Simulation summary

LAK on r2SCAN geometries run on amorphous 5:1:6 indium-gallium-zinc oxide, In atom (bonded to 6 O; 2.49 Å from the defect) at interstitial H (charge +1; as a hydroxyl; nearest metals Zn at 2.4 Å, Zn at 2.4 Å, In at 2.5 Å, Zn at 2.8 Å and In at 2.9 Å) (remark: such values missed their lab check, which had only other elements; a learned potential made the glass) finished: ¹¹⁵In quadrupolar coupling constant C_Q = 277 MHz
r2SCAN-D4//ωB97X-D3(BJ) run on gas-phase dissociative electron attachment e⁻ + InCl2(dmp) → InCl(dmp) + Cl⁻, dmp: 3-dimethylaminopropyl (remark: not checked against measurements) finished: minimum energy thermochemically required for the reaction at 0 K = 0.57 eV
PBEsol on r2SCAN geometries run on aluminum antimonide [F-43m, cubic], antiphase boundary on (110), under 2% tensile biaxial strain in the plane (remark: not checked against measurements) finished: fault energy per unit area = 365 mJ/m²
HSE06 ΔSCF on r2SCAN geometries run on amorphous 1:3:6 indium-gallium-zinc oxide, Zn atom (neighbours O at 1.88, 1.89 and 1.92 Å; nearest metal Ga at 3.00 Å; 2.76 Å from the defect) at an O vacancy (charge +2; the missing O was bonded to 1 In and 3 Zn; nearest metals Zn at 2.2 Å, In at 2.4 Å, Zn at 2.8 Å, Ga at 3.0 Å and Zn at 3.0 Å) (remark: not checked against measurements; a learned potential made the glass; without the cell's charged background, about 0.2 eV higher per unit of positive charge) finished: Zn 2p core-level binding energy shift relative to the Zn average in the defect-free film = 0.64 eV
r2SCAN meta-GGA run on fluorine substituting for oxygen in amorphous indium gallium oxide with In:Ga = 1:2, at an O site originally bonded to Ga at 1.84 Å, Ga at 1.88 Å, In at 2.17 Å, Fermi level at the conduction band minimum, against ½F2 and ½O2 (remark: a learned potential made the glass; not checked against measurements; one site in one model) finished: E_form, charge state +1 = -0.50 eV
GGA-PBEsol run on wz-AlN with a cation-site Gd concentration of 33.3%, (0001) film at -3% biaxial strain, one quasi-random Al32Gd16N48 cell (remark: the same calculation in r2SCAN+rVV10 missed its lab check) finished: thickness-extensional coupling factor squared, k_t² = 3.6 %
r2SCAN ΔSCF on r2SCAN+rVV10 geometries run on bare RuAl(110), C atom (in CO; bonded to O, and to Ru of the surface) of reacted W(CO)6 (split into C4O4W (on Al and Ru) and 2 × CO (on Ru)), coverage 1.00 per nm² (remark: its lab check passed, but had no case like this; other products may be lower) finished: C 1s binding energy (referenced to the Fermi level, calibrated to one measured line) = 285.60 eV
HSE06-D3(BJ)//r2SCAN+rVV10 run on otherwise clean Si(001)-2×1, with one C atom just under the site, reaction GeH3* → GeH2* + H* (decomposition of an adsorbed fragment; the group's H moves to a surface Si atom that is three or more bonds from its site, and its Ge atom bonds to a surface Si atom that is two bonds from its site) at the two atoms of one dimer (Si-GeH3 and Si-H), 2.36 nm² cell (remark: r2SCAN+rVV10 missed its lab check on barriers; other bonds change too) finished: forward reaction barrier, Ea,fwd = 0.70 eV, energy barrier of the reverse step = 2.29 eV
RPBE run on Ni at the coincidence-site-lattice interface Cu(111)/bcc Ta(110), one solute atom per 0.78 nm², matched at 14:10 surface cells, rotated by 10.2°, Ta strained by 3.1% and -2.7% (remark: the same calculation in r2SCAN missed its lab check; an idealized interface, with no sites tried inside the Ta; the conductor would break within itself first) finished: change in ideal work of separation per segregant atom, Rice-Wang thermodynamic model, segregant on the Ta fracture surface (negative if embrittling) = -0.17 eV
r2SCAN-D4//ωB97X-D3(BJ) run on dissociative electron ionisation of an isolated AsO2F molecule into AsO2⁺, atomic fluorine and 2 outgoing electrons (remark: not checked against measurements) finished: minimum energy thermochemically required for the reaction at 0 K = 14.60 eV
r2SCAN meta-GGA run on ZrO2:Ti (Pca2₁, Ti on 6.25% of cation sites), clamped to the polar phase's (111) plane at -1% biaxial strain, in its own lowest orientation, one quasi-random Zr30Ti2O64 cell (remark: not checked against measurements) finished: short lattice constant of the pseudocubic cell = 5.031 Å, pseudocubic lattice parameter bpc, with apc ≤ bpc ≤ cpc = 5.064 Å, maximum pseudocubic lattice parameter = 5.259 Å
r2SCAN + SOC run on Nb4AlC3 [P6_3/mmc, hexagonal], r2SCAN structure finished: ballistic-limit conductance per cross-sectional area, current crossing the (0001) plane = 0.224 ×10¹⁵ S/m², ballistic-limit conductance per cross-sectional area, current crossing the (10-10) plane = 0.366 ×10¹⁵ S/m², ballistic-limit conductance per cross-sectional area, current crossing the (11-20) plane = 0.372 ×10¹⁵ S/m², ballistic-limit conductance per cross-sectional area, current crossing the (10-11) plane = 0.365 ×10¹⁵ S/m²
CCSD(T)//ωB97X-D3(BJ) run on the gas-phase dissociative ionization e⁻ + SnH(NH2)3 → SnH(NH2)2 + NH2⁺ + 2 e⁻ (remark: not checked against measurements) finished: minimum energy thermochemically required for the reaction at 0 K = 14.35 eV
r2SCAN+rVV10 run on wz-GaN with a cation-site B concentration of 8.33%, (0001) film at +3% biaxial strain, one quasi-random Ga44B4N48 cell finished: effective coordination number around Ga = 4.0, mean bond length at Ga sites = 1.968 Å, effective coordination number around B = 3.9, mean bond length at B sites = 1.674 Å, effective coordination number around N = 3.7, mean bond length at N sites = 1.917 Å
ωB97M-V//ωB97X-D3(BJ) run on gas-phase reaction Al(CH3CH(CH3)O)(CH3)2 + cyclo[OSiH2OSiH2OSiH2OSiH2] → Al(OSiH2OSiH2OSiH2OSiH2CH3)(CH3CH(CH3)O)(CH3), second reactant: a molecular model of a siloxane ring of four Si; surface modeled: silica finished: κ_Eckart (highest TS, 100 °C) = 1, κ_Eckart (highest TS, 200 °C) = 1, κ_Eckart (highest TS, 300 °C) = 1, κ_Eckart (highest TS, 400 °C) = 1
r2SCAN-D4//ωB97X-D3(BJ) run on the gas-phase dissociative ionization e⁻ + RhCp(C2H4)(CO) → RhCp(CO) + C2H4⁺ + 2 e⁻ (remark: not checked against measurements; a ground state's spin is unsure) finished: minimum energy thermochemically required for the reaction at 0 K = 12.35 eV
HSE06 ΔSCF on r2SCAN+rVV10 geometries run on a-Al2O3 (7.2 F/nm²), surface Al atom (bonded to 2 F and O, and to 2 F of the adsorbate; level with the adsorbate-free surface's top heavy atom) beside reacted MoF6 (turned into F6MoO (with O from the slab, on Al)), coverage 0.90 per nm² (remark: its lab check passed, but had no case like this; one small patch, and a learned potential made the glass; the surface is metastable, as it has a lower form; other products may be lower) finished: Al 2p3/2 binding energy shift relative to the substrate peak = 0.64 eV
scalar-relativistic CCSD(T) run on an isolated pair of neutral Cs and Lu atoms, lowest electronic state found, spin-unrestricted (remark: unlike r2SCAN's) finished: 2M_S at R = 1.4 Å = 2, 2M_S at R = 1.5 Å = 2, 2M_S at R = 1.6 Å = 2
LAK on r2SCAN geometries run on F-43m SiGe containing 8.7×10²⁰ cm⁻³ of Sb_Ge defects (3.7% of Ge sites), ordered alloy, periodic array of neutral dopants, at the undoped r2SCAN lattice, no spin-orbit coupling (remark: the same calculation in HSE06 missed its lab check) finished: m*e,opt of the undoped host in the RBA at matched carrier density = 0.385 m_0, unscreened plasma energy of the undoped host in the rigid-band approximation at the same electron concentration = 1.76 eV
scalar-relativistic Hartree-Fock run on isolated neutral Na–Cs atom pair, lowest electronic state found, classical scattering by the repulsive part of the potential, by centre-of-mass energy (remark: not checked against measurements; the basis may hold a barely bound electron too tightly) finished: momentum transfer cross-section σmt at a collision energy of 3000 eV = 0.531 Å²
GGA-PBEsol run on a 4-atom Ru cluster on bare TiN(111), ending in Ti, lowest form found, unreacted with the surface (remark: the same calculation in r2SCAN+rVV10 missed its lab check; includes a change of the slab's own moment; a larger cell may hold a lower, longer shape; the program warned about an electronic state; the slab's magnetism may be an artefact) finished: Eb = [n E_adatom/slab − E_cluster/slab − (n − 1) E_slab]/n = -0.01 eV, adatom detachment energy (one atom, final state an isolated adatom) = -0.09 eV
r2SCAN-D4/SMD//B3LYP-D4 run on Si-Si bond cleavage in SiH2(OH)-SiH3 (a cluster model of silicon) by HF2⁻ in aqueous solution, 3 further explicit waters, etchant at 1 mol/L, associative path (remark: this method missed its lab check; the change with temperature is unreliable) finished: per-bond log10 TST rate (rate in s⁻¹) for 1 M etchant at T = 80 °C = 3.1
r2SCAN + Landauer transport run on the Σ17 (334)[1-10] symmetric tilt grain boundary in bcc W (remark: this method missed its lab check; may not be converged) finished: specific resistance = 1.33 fΩ m², mean probability of electron backscattering at the interface = 52.9 %, G/A (Landauer) = 0.3970 ×10¹⁵ S/m²
RPBE//rev-vdW-DF2 run on C5H5 adsorbed on Ru(10-11), 1.59 nm² cell (remark: not checked against measurements; at best metastable in rev-vdW-DF2; a forced packing, past saturation) finished: average formation energy per adsorbate at a coverage of 5.0 nm⁻², relative to gas-phase CH4 and H2 = 7.39 eV
B2GP-PLYP-D3(BJ)//ωB97X-D3(BJ) run on Br⁻ formation from gaseous SiHBr2I by electron-induced ion-pair dissociation, leaving SiHBrI⁺ (remark: not checked against measurements) finished: minimum energy thermochemically required for the reaction at 0 K = 7.97 eV
r2SCAN meta-GGA run on amorphous In-Ga-Zn oxide (In:Ga:Zn = 10:1:1), In atom (bonded to 6 O; to 5 O without the defect; 3.64 Å from the defect) at an O vacancy holding two H (charge 0; as two H on metals; the missing O was bonded to 3 In and 1 Zn; nearest metals In at 2.1 Å, In at 2.2 Å, Zn at 2.3 Å, In at 3.1 Å and In at 3.2 Å) (remark: not checked against measurements; a learned potential made the glass; with the core hole its sign may differ) finished: initial-state contribution to the In 1s binding energy shift from the average over In atoms in the defect-free film = 0.14 eV, initial-state In 1s core-level binding energy shift relative to the same atom in the defect-free structure = 0.23 eV
HSE06 hybrid DFT run on β-Si3N4 [P63/m], Ta on Si's site, in its lowest form at each charge (remark: the spin is unsure; not checked against measurements) finished: acceptor ionization energy (−/0) = 4.32 eV, pressure coefficient of the (0/-1) transition level relative to the valence band maximum = 7 meV/GPa, pressure coefficient of EC − ε(0/-1) = 7 meV/GPa
r2SCAN+rVV10 run on mono-H-terminated Si(100)-(2×1) (one H bonded to each dimer atom), etch step (*Ge)(*Si)(*SiH)SiF + HF(g) → (*Ge)(*Si)SiF2 + *SiH2 (HF breaking the Si-Si dimer bond; Ge in place of one of the site's Si neighbours), 1.18 nm² cell (remark: this method missed its lab check on barriers) finished: intrinsic activation energy (relative to the adsorbed reactant) = 1.47 eV, transition state energy with respect to the separated reactants = 1.09 eV, Eb,rev = 2.68 eV
rev-vdW-DF2 run on CH2 adsorbed on Si-terminated TaSi2(10-12) (remark: the surface itself rearranges) finished: d(C_ads–Si_surf), shortest = 1.91 Å, d(C_ads–Ta_surf), shortest = 2.37 Å, d(H_ads–Ta_surf), shortest = 2.15 Å, longest C-H bond length in the adsorbate = 1.14 Å
ωB97M-V//ωB97X-D3(BJ) run on gas-phase dissociation RuMeF2⁻ → RuMeF⁻ + F (remark: not checked against measurements; a structure keeps a stray imaginary mode) finished: reaction energy for dissociation at 0 K = 4.76 eV
rev-vdW-DF2 run on CH2NH* → CH2N* + H* on Mo(321) (remark: this method missed its lab check) finished: activation energy (Ea) relative to the adsorbed reactant state = 0.89 eV, transition-state energy relative to the gas-phase reactant = -1.79 eV
ωB97M-V without VV10//ωB97X-D3(BJ) run on gaseous BMe2(NHtBu), name: (tert-butylamino)dimethylborane (remark: not checked against measurements) finished: isotropic static electronic polarizability = 14.8 Å^3